{"formula": "aqueous species In(C5H7O2)(H2O)4²⁺", "case": "octahedral, singlet, ligand bound by 2 carbonyl O; ligand, in any protonation state: acetylacetonate", "xc": "B3LYP-D4/C-PCM with 12 explicit outer waters", "mean bond length from In to the ligand's carbonyl O [Å]": 2.162, "average In–O distance to the coordinated water molecules [Å]": 2.204, "number of H-bonds donated to outer-shell waters": 8, "number of hydrogen bonds accepted from outer-sphere water molecules": 3}